First-principles data

SiO2-on-silicon system with (110) substrate orientation, Si atom (bonded to 3 Si at 2.35 to 2.39 Å and 1 As at 2.45 Å; bonded to the added As; 0.9 Å into the Si from the interface) at a Si dangling bond (backed by two O and one Si) with As in place of the Si (charge 0; 1.5 Å into the amorphous SiO2 from the interface) in a stack / PBEsol ΔSCF on HSE06 geometries (remark: atoms' shifts narrowly missed their lab check; one small model of the interface; the frozen core made Si's shifts 12% too large in test molecules) / core-level Si 2p binding-energy shift (relative to the same atom without the defect): 0.11 eV / initial-state part of the Si 2p shift (relative to the same atom without the defect): 0.20 eV / final-state (screening) part of the Si 2p shift (relative to the same atom without the defect): -0.09 eV